DFT results

crystal & symmetry & case & method & result \\
\hline
SmTlS2 & R-3m & - & BEEF-vdW & density of states N(E) averaged over approximately E_F ± 0.4 eV 1.446 states/eV per atom; electron spin polarization in an energy window around E_F 87.91 %; highest spin moment of any atom 5.202 Bohr magnetons \\
TaV5C6(010) surface & C2/m & 8.9 Å thin film & hybrid DFT (HSE06) & computed band gap 0.00 eV \\
Zr3Zn2O & P4132 & (001) surface, 5.4 Å film & optPBE-vdW & computed band gap 0.00 eV \\
LaTl5S4(110) surface & C2/m & 8.1 Å thin film & DFT (PBEsol) & electron affinity χ 3.62 eV \\
In3BiTe4 & I4/mmm & (100) surface, 15.6 Å film & HISS & electron work function 4.43 eV \\
CrRh8(100) surface & I4/mmm & 8.0 Å thin film & r2SCAN+rVV10 & γ_surf 3.05 J m-2 \\
Ti3InN2 & P63/mmc & neutral Ti interstitial, 48-atom cell & DFT (r2SCAN) & maximum change in position of a host atom 0.421 angstrom \\
Au5Cu & P-62m & neutral vacant copper site, 36-atom supercell & r2SCAN+rVV10 & density of states N(E) averaged over approximately E_F ± 0.4 eV 0.315 states/eV per atom \\